First-principles data

[PET-MAD-S 1.6 (machine-learned potential)] CdZnS2 (space group Pna21): formation enthalpy = -0.92 eV atom⁻¹
[r2SCAN+D4] C9H8BrNO2 (space group P-1): calculated bandgap = 2.05 eV